Simulation summary

rhombohedral ZnRh₄Hf₂Sc in R3̄m, Hg on the Zn site, site fraction 1/4 / r²SCAN / density of electronic states g(E) within roughly 0.4 eV on either side of the Fermi level 0.525 states/eV per atom
tetragonal Zr₄ScN₄ in I4/m, O on the N site, site fraction 1/16 / GGA-PBEsol / density of electronic states g(E) within roughly 0.4 eV on either side of the Fermi level 0.373 states/eV per atom
tetragonal Nb₂WTaSi₄P₄ in I4mm / RPA@r2SCAN / ΔE_f -0.6 eV atom⁻¹
rhombohedral In₇N₂P₂Sb₃ in R3m, neutral In vacancy (site 5 of 7), vs. pure elements, 42 atoms/cell / r²SCAN / energy of formation 1.3 eV
Ba3Ti2SnO9 in Cmm2, neutral Sn-on-Ti antisite, 30-atom cell, from the pure elements / r2SCAN+D3(BJ)-ATM / energy of formation 4.7 eV
monoclinic Al₆P₃As₂Sb in Cm, Be on the Al site (site 4 of 6), site fraction 1/36 / HSE / computed maximum gap around the Fermi energy 1.300 eV / computed electronic gap between occupied and empty levels 0.000 eV
Pb2HgO2Cl2 in C2/m, sheet, 1 layer / GAM / electron affinity 2.9 eV
cubic Ni₇Pd in Fm3̄m, Au on the Pd site, site fraction 1/4 / r²SCAN (remark: doubtful) / total magnetization of the cell 21.66 μB
Na4FeO3 in Cc, neutral H interstitial, 48-atom cell / DD-RSH-CAM (remark: doubtful) / computed maximum gap around the Fermi energy 1.180 eV
monoclinic GeSi₂ in Pm, neutral Si vacancy (site 1 of 8), Si-rich limit, 24-atom supercell / BLYP (remark: doubtful: it includes the strain energy of another functional's geometry) / energy of formation 2.6 eV
hexagonal Cu₆AuMn in P6̄m2, neutral Mn-on-Cu antisite (site 1 of 2), 24-atom simulation cell / GGA-PBEsol (remark: not the ground state) / density of electronic states g(E) within roughly 0.4 eV on either side of the Fermi level 0.475 states/eV per atom / spin polarization P close to the Fermi level -32.21 % / total magnetization of the cell 14.93 μB / largest single-site spin moment (m_max) 3.632 μB
monoclinic B₆As₅Sb in Pm, Ga on the B site (site 6 of 6), site fraction 1/24 / HSE / ΔE_sub 0.6 eV
(112̄0)-oriented hexagonal AgScGe surface in P6̄m2, t_film = 6.5 Å / r2SCAN+SOC (remark: doubtful: it includes the strain energy of another functional's geometry) / E_surf 1.3 J/m^2
CuGaSi2O6 in R3, neutral Ga-on-Si antisite (site 2 of 2), 40-atom cell, from the pure elements / r²SCAN / energy of formation 1.9 eV
monoclinic Al₃In₃PAs₅ in Pm, Te on the As site (site 3 of 5), site fraction 1/10 / HSE / computed maximum gap around the Fermi energy 1.251 eV / computed electronic gap between occupied and empty levels 0.000 eV
(100)-oriented tetragonal NiNa₂RbO₂ surface in I4/mmm, t_film = 9.3 Å / r²SCAN / net magnetic moment μ 0.2 μ_B/atom
(110)-oriented tetragonal Mo₄VTa₅ surface in P4/mmm, t_film = 4.5 Å / r2SCAN+SOC / work function Φ 4.5 eV
tetragonal NiPtSi in P4/nmm, In on the Si site, site fraction 1/8 / optB88-vdW (remark: doubtful: it includes the strain energy of another functional's geometry) / ΔE_sub 1.4 eV
orthorhombic In₂Ag₃Au₈ in Cmmm / r²SCAN / volume 20 Å³ per atom
triclinic GaIn₃As₃Sb in P1, neutral interstitial Ga, 32-atom simulation cell / r²SCAN / computed maximum gap around the Fermi energy 0.325 eV / computed electronic gap between occupied and empty levels 0.000 eV
triclinic IrLi₂Br₄Cl₂ in P1̄ / DFT-LDA (remark: doubtful: it includes the strain energy of another functional's geometry) / alloy formation enthalpy from the R3̄ parent compounds Li₂IrCl₆ and Li₂IrBr₆ -1.544 meV/atom
monoclinic CoFeP₄ in P2/m, Sb on the P site (next to 2 Co, 1 Fe and 1 P), site fraction 1/16 / r2SCAN+rVV10 (remark: doubtful: it includes the strain energy of another functional's geometry) / ΔE_sub 1.3 eV
CaCu2AlS4 in I-42m, Cd substituting for Al, 1 in 4 / r2SCAN+D3(BJ)-ATM / density of electronic states g(E) within roughly 0.4 eV on either side of the Fermi level 0.331 states/eV per atom
(112̄0)-oriented rhombohedral WSiC₂ surface in R3m, t_film = 4.6 Å / DFT-LDA (remark: doubtful: it includes the strain energy of another functional's geometry) / E_surf 2.4 J/m^2
(100)-oriented tetragonal InNbTa surface in I4mm, t_film = 3.5 Å / HSE (remark: doubtful: it includes the strain energy of another functional's geometry) / E_surf 2.2 J/m^2
tetragonal ZnAu₄PdMg₂ in P4/mmm, In on the Au site, site fraction 1/16 / HSE / ΔE_sub 0.3 eV
monoclinic Zn₂Cd₃TeSe₄ in Cm / WC / ΔE_f -0.5 eV atom⁻¹
(112̄0)-oriented rhombohedral Cu₂NiBa surface in R3̄m, t_film = 8.3 Å / HISS / work function Φ 2.7 eV
FePt3 in P63/mmc, neutral Pt vacancy, 24-atom cell, Pt-rich / HSE (remark: doubtful: it includes the strain energy of another functional's geometry) / energy of formation 1.7 eV
cubic In₅Sr in F4̄3m, neutral Sr-on-In antisite (6-fold site), 24-atom simulation cell / OFR2 / density of electronic states g(E) within roughly 0.4 eV on either side of the Fermi level 0.495 states/eV per atom
(0001)-oriented trigonal Co₄Fe₃Ge₂ surface in P3̄m1, t_film = 7.4 Å / r²SCAN / E_surf 2.4 J/m^2
monoclinic Al₂In₂PSb₃ in Pm, Sn on the Sb site (site 1 of 3), site fraction 1/12 / HSE / computed electronic gap between occupied and empty levels 0.000 eV